| formula | space group | theory | result |
|---|---|---|---|
| tetragonal YK5O4 | I-42m, #121 | r²SCAN | crystal density 2.70 g/cm3; energy relative to the most stable decomposition products 222 meV atom⁻¹; cohesive energy Ec 3.66 eV per atom |
| monoclinic NiMg3CuO5 | Cm, #8 | r2SCAN+U | heat of formation -2.19 eV per atom |